{"formula": "oxygen vacancy with 2 adjacent Hf replaced by 2 Al near the interface between amorphous HfO2 and amorphous In3GaZn2O8", "case": "in the amorphous HfO2, 0.1 Å away from interface 1", "xc": "DFT-r2SCAN", "remark": "one site in one model; a lower structure may be missing; a nearby site is lower; a lower state of another sort isn't counted; includes a wider rearrangement of the stack; not checked against measurements", "passivation reaction energy (negative if exothermic) exchanging atoms with fcc Al and hcp Hf (Fermi level at mid-gap of amorphous In3GaZn2O8) [eV]": 6.39}
{"formula": "an O vacancy with 2 Al in place of 2 Hf beside it near the interface of monoclinic HfO2(001) on amorphous SiO2", "case": "0.7 Å into the monoclinic HfO2 from interface 1", "xc": "DFT-r2SCAN", "remark": "one site in one model; not checked against measurements", "passivation reaction energy (negative if exothermic) exchanging atoms with fcc Al and hcp Hf (Fermi level at mid-gap of monoclinic HfO2) [eV]": 3.46}